With r2SCAN ΔSCF, we obtain for Ga_Ge-Oᵢ in alpha-germanium (at the measured lattice, charge -1, atom: Ga with 4 Ge at 2.41 to 2.43 Å, part of the defect) (remark: such values missed their lab check, which had only other elements; one k-point can split like atoms by about 0.3 eV) a Ga 2p core-level binding energy shift relative to substitutional Ga on the Ge site in charge state -1 of 0.03 eV, an initial-state contribution to the Ga 2p core-level shift relative to substitutional Ga on the Ge site in charge state -1 of 0.04 eV and a final-state component of the Ga 2p CLS (vs. Ga_Ge with q = -1) of -0.01 eV.

Calculations on the etch step (*N)2SnF2 + HF(g) + H2O(g) → (*N)SnF3···*NH + H2O(g) (HF adding across the Sn-N back bond, with H2O as the proton's relay; once the site has reacted with 1 HF; Sn in place of the reacting Si atom; the site also has a dative bond to *NH2) on β-Si3N4(0001) with 6.0 NH2 and 6.0 NH per nm² (1.50 nm² cell) with HSE06-D3(BJ)//r2SCAN+rVV10 (remark: not checked against measurements) yield a ΔE (separated reactants → separated products) of -0.71 eV, a relative energy of the adsorbed product state (separated reactants = 0) of -1.33 eV and a desorption energy E_des of the volatile product of 0.61 eV.

Calculations on B hopping between interstitial positions in TaSi₂ (tantalum disilicide) [P6₂22] with r2SCAN+rVV10 on rescaled r2SCAN geometries (remark: not checked against measurements; by separate channels that join only at a higher energy) yield a classical (001) in-plane migration barrier (no ZPE) of 2.06 eV and a migration energy E_m within the (001) plane including r2SCAN ZPE of 2.03 eV.

Calculations on Sr_Hf-Hᵢ in m-hafnia (charge 0, spin 1/2, about C1 symmetry, nucleus: O with 2 Hf at 2.03 to 2.10 Å, 1 O at 2.08 Å and 1 Sr at 2.36 Å, with the most spin) with HSE06 (remark: this charge is never the stable one) yield a l = 1 component of the spin population in the atom's PAW sphere of 0.479 electrons.

Calculations on a Ga atom (bonded to 5 O at 1.85 to 2.00 Å) in In-Ga-Zn oxide (amorphous, 2:1:3 metal atomic ratio) (defect-free, quenched sample 6) with r2SCAN with semicore states (remark: such values missed their lab check; a learned potential made the glass) yield a nuclear quadrupole coupling constant C_Q of ⁷¹Ga of 15.9 MHz.

Calculations on In dissolved in V₂N (divanadium nitride) [P3̄1m] (rich limits set by the pure elements or spontaneous vacancies, ignoring other compounds) with optB86b-vdW on r2SCAN geometries (remark: the same calculation in r2SCAN missed its lab check; this route is in doubt) yield an equilibrium activation energy Q for diffusion via V vacancies in the V-rich limit, measured from its lowest-energy site of 5.10 eV and an equilibrium E_a for V-vacancy-assisted diffusion from the ground-state site, N-rich of 3.45 eV.

With HSE06 on r2SCAN geometries, we obtain for an O atom (neighbours Ga at 1.84 Å (which has 4 O), Zn at 1.91 Å (4 O), Zn at 2.02 Å (4 O); 3.53 Å from the defect) at an O vacancy holding one H (charge -1; as H on metal; the missing O was bonded to 4 Zn; nearest metals Zn at 1.6 Å, Zn at 1.8 Å, Zn at 1.8 Å, Zn at 2.5 Å and Zn at 3.4 Å) in amorphous Ga-Zn-O with Ga:Zn = 1:5 (remark: such values missed their lab check; a learned potential made the glass; metals trap two of the electrons, and in HSE06 such forms are almost never as stable as charge +1) an electric quadrupole coupling constant C_Q of the O-17 nucleus of -3.17 MHz and an electric field gradient asymmetry parameter of 0.80.

With CCSD(T)//ωB97X-D3(BJ), we obtain for gaseous FeH(CO)3 (name: tricarbonylhydridoiron) (remark: not checked against measurements; a large triples correction) an ionization energy (adiabatic) of 7.87 eV.

Calculations on Si–N bond scission by aqueous HF/H₃PO₄ in the SiN_x model cluster Si(NH₂)F₂-N(SiH₃)₂ (3 further explicit waters, etchant at 1 mol/L, its parts already together, associative path) with LC-ωPBE-D3(BJ)/SMD//B3LYP-D4 (remark: this method missed its lab check; no saddle was found, so a constrained structure stands in for it; in ωB97M-V/SMD it lies below a neighboring minimum, so is no barrier from that side) yield a Gibbs free energy of the first transition state (Si-F bond formation) relative to the separated reactants at 25 °C of 21.9 kJ mol⁻¹.

Calculations on an In atom (with a share of the trapped electrons; neighbours O at 2.09, 2.17 and 2.23 Å; nearest metal Zn at 2.62 Å; 2.74 Å from the defect) at interstitial H (charge -1; as a hydroxyl; nearest metals Zn at 2.3 Å, Zn at 2.5 Å, Zn at 2.7 Å, In at 2.7 Å and In at 2.7 Å) in amorphous In-Zn oxide (In:Zn = 1:3) with HSE06 ΔSCF on r2SCAN geometries (remark: not checked against measurements; a learned potential made the glass; it may ionize in a larger cell; metals trap two of the electrons, and in HSE06 such forms are almost never as stable as charge +1; without the cell's charged background, about 0.2 eV higher per unit of positive charge) yield a core-electron binding energy shift ΔCEBE of In 3d from the In mean in the defect-free film of -0.62 eV.

Calculations on an O atom (of a hydroxyl; neighbours In at 2.10 Å (which has 4 O), In at 2.29 Å (6 O), In at 2.38 Å (6 O); H at 1.002 Å; 1.0 Å from the defect) at interstitial H (charge +1; as a hydroxyl; nearest metals In at 2.5 Å, In at 2.7 Å, In at 2.8 Å, In at 2.8 Å and In at 2.9 Å) in amorphous In-Zn-O with In:Zn = 5:1 (1 eV broadening, energy scale calibrated to ZnO's measured peak) with r2SCAN with a full core hole (remark: such values missed their lab check; a learned potential made the glass) yield a leading-edge position of the O K-edge XAS at σ_abs = 0.25 Mb of 533.07 eV, a center of gravity of the O K-edge absorption from 528 to 548 eV of 539.18 eV, a location of the 1st of 2 maxima in the O K-edge absorption cross-section of 534.4 eV and an O K-edge absorption peak energy (2nd of 2 peaks) of 539.0 eV.

Calculations on Cl substituting for Sc at the coincidence interface of Al3Sc(111) with N-terminated wurtzite AlN(000-1) (one solute atom per 1.16 nm², matched at 4:13 surface cells, rotated by 13.9°, AlN strained by 3.2% and 3.2%) with RPBE (remark: not checked against measurements; an idealized interface, with no sites tried inside the AlN; the solute relaxes over 1 Å off that site) yield a minimum segregation energy over all sites, relative to a substitutional site in bulk Al₃Sc (negative if bound) of -2.44 eV.